Simulation summary

compound	space group	functional	GaP–GaN mixing energy (R-3m endmembers as reference) [meV/atom]
Ga4PN3	Cm	PET-OMAD-S (machine-learned potential)	53.07